Simulation summary

| crystal | space group | case | method | remark | result |
|---|---|---|---|---|---|
| Ta2Nb | I4/mmm | (100) face, t_film = 6.6 Å | r2SCAN+SOC | - | density of states within about 0.2 eV of the Fermi level 1.215 states/eV per atom |
| HfPdAgAl | F-43m | (110) face, t_film = 11.4 Å | optB86b-vdW | - | density of states within about 0.2 eV of the Fermi level 0.579 states/eV per atom |
| Sc2MoSi2 | P4/mbm | (100) face, t_film = 6.7 Å | GGA-PBEsol | - | density of states within about 0.2 eV of the Fermi level 1.033 states/eV per atom |
| Ti3Cu2O | P4132 | (001) face, t_film = 5.0 Å | vdW-DF-cx | - | density of states within about 0.2 eV of the Fermi level 1.020 states/eV per atom |
| InAuNiSn | C2/m | - | SOGGA | - | density of states within about 0.2 eV of the Fermi level 0.487 states/eV per atom |
| SrIr2Si2 | P4/nmm | (100) face, t_film = 8.3 Å | r²SCAN | - | density of states within about 0.2 eV of the Fermi level 0.542 states/eV per atom |
| V (vanadium) | Pm-3n | - | WC | - | density of states within about 0.2 eV of the Fermi level 1.380 states/eV per atom |
| Ti5WGe2Si2 | Cmmm | (100) face, t_film = 7.1 Å | r2SCAN+SOC | - | density of states within about 0.2 eV of the Fermi level 0.855 states/eV per atom |
| Zr2C (dizirconium carbide) | R-3m | (11-20) face, t_film = 8.3 Å | r²SCAN | - | density of states within about 0.2 eV of the Fermi level 0.769 states/eV per atom |
| Ta2NbAsP2 | Amm2 | - | GGA-PBEsol | - | density of states within about 0.2 eV of the Fermi level 0.172 states/eV per atom; shear modulus (Hill average) 125.2 GPa; Young's modulus (Hill average) 311.0 GPa; Poisson's ratio (Hill average) 0.241; longitudinal speed of sound in a polycrystal 5.997 km/s; transverse speed of sound in a polycrystal 3.501 km/s |
| YFe4Ge2 | - | (100) slab, ca. 7 Å thick, outermost germanium exchanged for lead | BEEF-vdW | - | density of states within about 0.2 eV of the Fermi level 0.952 states/eV per atom; spin polarisation near the Fermi level -8.27 %; largest spin moment on one atom 2.103 μB |
| Au3CuGa2 | Pmmn | (001) surface, 10.8 Å film | GAM | - | density of states within about 0.2 eV of the Fermi level 0.322 states/eV per atom |
| VFe2Pd6 | Fmmm | (010) surface, 11.2 Å film | GGA-PBEsol | doubtful | density of states within about 0.2 eV of the Fermi level 0.836 states/eV per atom; spin polarisation near the Fermi level -52.48 %; largest spin moment on one atom 2.900 μB |
| Ba2CaCu2ZnO6 | P4/mmm | (101) surface, 7.3 Å film | GGA-PBEsol | - | density of states within about 0.2 eV of the Fermi level 0.446 states/eV per atom |
| Pd4Cu5 | I4/mmm | (110) surface, 11.3 Å film | BEEF-vdW | - | density of states within about 0.2 eV of the Fermi level 0.550 states/eV per atom |
| RaCrS2 | P4/nmm | (100) face, t_film = 9.2 Å | GGA-PBEsol | - | density of states within about 0.2 eV of the Fermi level 0.348 states/eV per atom; spin polarisation near the Fermi level 97.48 %; largest spin moment on one atom 3.405 μB |
| Hf4NiSi | P4/mcc | (101) face, t_film = 4.0 Å | HSE | - | density of states within about 0.2 eV of the Fermi level 0.608 states/eV per atom |
| Hf3IrAu2Al3 | P-62m | - | GGA-PBEsol | - | density of states within about 0.2 eV of the Fermi level 0.497 states/eV per atom; shear modulus (Hill average) 74.79 GPa; Young's modulus (Hill average) 194.4 GPa; elastic constant C11 240.5 GPa; elastic constant C12 105.7 GPa; elastic constant C13 132.1 GPa |
| BiTeSe4 | P2/m | isolated sheet, 4-layer-thick film | optB86b-vdW | - | density of states within about 0.2 eV of the Fermi level 0.530 states/eV per atom |
| ZrRu2Si2 | - | (100) slab, thickness: approx. 8 Å, indexing: ordered cell, substitution: Ni for outermost Ru | HSE | - | density of states within about 0.2 eV of the Fermi level 0.393 states/eV per atom; spin polarisation near the Fermi level 8.61 %; largest spin moment on one atom 0.305 μB |
| TaWCo4 | P63mc | (10-10) face, t_film = 12.1 Å | r2SCAN+rVV10 | - | density of states within about 0.2 eV of the Fermi level 1.297 states/eV per atom |
| Pd4CuAl3 | P4/mmm | (110) face, t_film = 8.6 Å | HSE | doubtful | density of states within about 0.2 eV of the Fermi level 0.261 states/eV per atom |
| PdNi5 | P-62m | (10-10) face, t_film = 7.5 Å | HSE | - | density of states within about 0.2 eV of the Fermi level 0.214 states/eV per atom; spin polarisation near the Fermi level -19.78 %; largest spin moment on one atom 1.055 μB |
| MgSc3Ir2 | P4/mmm | (110) face, t_film = 8.8 Å | r²SCAN | doubtful | density of states within about 0.2 eV of the Fermi level 0.822 states/eV per atom |
| MgLaSn | I4/mmm | (100) surface, 6.8 Å film | r²SCAN | doubtful | density of states within about 0.2 eV of the Fermi level 0.865 states/eV per atom |
| IrAg2CuAl4 | P3m1 | (11-20) face, t_film = 4.2 Å | DFT-LDA | - | density of states within about 0.2 eV of the Fermi level 0.528 states/eV per atom |
| Co2PtNi2Al5 | P4/mmm | - | GGA-PBEsol | - | density of states within about 0.2 eV of the Fermi level 0.454 states/eV per atom; shear modulus (Hill average) 84.90 GPa; Young's modulus (Hill average) 221.3 GPa; elastic constant C11 292.0 GPa; elastic constant C12 114.5 GPa; elastic constant C13 164.5 GPa |
| β-cobalt | - | (111) face, t_film = 6.0 Å | GGA-PBEsol | - | density of states within about 0.2 eV of the Fermi level 1.297 states/eV per atom; spin polarisation near the Fermi level -77.89 %; largest spin moment on one atom 1.732 μB; orbital moment of the most magnetic element 0.077 μB |
| Ti2VGe2 | P4/mbm | (100) surface, 13.1 Å film | r2SCAN+D3(BJ)-ATM | - | density of states within about 0.2 eV of the Fermi level 0.608 states/eV per atom; spin polarisation near the Fermi level -35.47 %; largest spin moment on one atom 2.167 μB |
| VSiSb | P4/nmm | - | DFT-LDA | - | density of states within about 0.2 eV of the Fermi level 0.263 states/eV per atom |
| V2Ru2Ga | Cmcm | (001) face, t_film = 8.3 Å | WC | - | density of states within about 0.2 eV of the Fermi level 0.898 states/eV per atom |
| Ta4NbW | P4/mmm | - | r2SCAN-L | - | density of states within about 0.2 eV of the Fermi level 1.150 states/eV per atom |